| crystal | theory | calculated smallest valence-to-conduction band gap at the same k-point [eV] |
|---|---|---|
| cubic perovskite PbTiO3 | B3LYP | 3.129 |